Computed values

Formula & Space group & Theory & Result \\
\hline
orthorhombic barium indium gallium sulfide (Ba₂InGaS₅) & Cmc2₁ & r²SCAN+rVV10 shifted to the HSE06 gap & refractive index at long wavelengths 2.33; electronic permittivity 5.43; refractive index at 589 nm 2.45; birefringence at long wavelengths 0.071; birefringence at 589 nm 0.083; onset of direct absorption at 1 per μm 3.03 eV \\
monoclinic C₈H₁₆N₄O₂ & P2₁/c & r²SCAN+rVV10 & mean Bader charge (C) 0.50 e; mean Bader charge (H) 0.08 e; mean Bader charge (O) -1.12 e; mean Bader charge (N) -0.74 e \\
tetragonal intermetallic Sr₂Rh₄GaSn₃ & P4̄m2 & r2SCAN & states at the Fermi level 0.49 per eV per atom \\
monoclinic C₆H₁₈SSi₂ & C2/c & HSE06 & computed least direct gap 5.87 eV; computed band gap with spin-orbit coupling 5.87 eV \\
tetragonal potassium bismuth tin chloride (KBiSnCl₆) & P4₂nm & r²SCAN+rVV10 & computed least direct gap 2.89 eV; computed band gap with spin-orbit coupling 1.90 eV \\
orthorhombic intermetallic TiFeCoZn & Pmmm & r2SCAN & net magnetic moment 0.00 μB/atom \\
monoclinic Sr₂BiSbO₆ & C2/m & r²SCAN shifted to the HSE06 gap & onset of direct absorption at 1 per μm 4.00 eV; computed onset above band gap 0.85 eV; onset of direct absorption at 10 per μm 4.06 eV; direct absorption at 589 nm 0.00 per μm; efficiency of an ideal solar cell 0.5 μm thick by direct absorption 0.0 % \\
monoclinic MgZn₂(AsO₄)₂ & P2₁/c & r2SCAN & quadrupole coupling size (Zn) 11.4 MHz; highest NQR line (Zn) 3.22 MHz; field gradient Vzz (As) -3.00 ×10²¹ V/m²; field gradient's asymmetry (As) 0.68; quadrupole coupling size (As) 22.6 MHz; highest NQR line (As) 12.1 MHz \\